Calculated properties

We ran GFN1-xTB (tight binding) on rhombohedral WTi<sub>4</sub>C<sub>5</sub> (R-3m, No. 166) (under biaxial strain of +3% in the (10-10) plane) and found that its volume per atom is 9.9 A^3/atom.